Computed values

GeMgSe3 (R-3, No. 148); rMS-RPBEl; formation energy: -0.45 eV per atom
I5InNa4 (Immm, No. 71), on the lattice of Na4AgI5; B3PW91; computed band gap: 3.16 eV
AsIrSb (P2_1/c, No. 14); DFT (PBEsol) (remark: without LO-TO splitting); highest zone-center phonon: 296 cm⁻¹
AuHf2Ni (Amm2, No. 38); DFT (PBEsol); volume: 17.7 Å³ per atom
Cd2CuGaSe4 (I-4, No. 82); r2SCAN meta-GGA; hole mass (harmonic mean over directions): 0.212 m_e
AgTlI2 (I4/mcm); DFT (PBEsol); lowest optical phonon at the zone centre (negative if imaginary): 19.92 cm⁻¹
ordered Hf0.5Zr0.5RuP (P-4m2, No. 115); SCAN+rVV10; computed band gap: 0.00 eV
F6SiZn (Fm-3m, No. 225); DFT (PBEsol); formation energy: -2.84 eV per atom